First-principles data

Mg2Ti3O8 (space group P4332) was studied in derived from HSE06, and from the study of self-trapping (r²SCAN, with the carrier's self-interaction removed), with any spin-orbit correction, where its theoretical band gap, with any spin-orbit shift, less the depth of the self-trapped hole's level equals 3.12 eV.